DFT results

The (110) surface of TiCoNiCu (P4mm) (6.3 Å film) was studied in AM05, where its average DOS within approximately ±0.2 eV of the Fermi level equals 0.922 states/eV per atom, its electron spin polarization in an energy window around E$_F$ equals -27.30 % and its max. atomic spin moment m$_s$ equals 0.479 Bohr magnetons. orthorhombic Sr$_3$RuO$_5$ (Immm) was studied in SevenNet-0 (machine-learned potential), where its θ$_D$ from the mean sound velocity equals 351.8 K.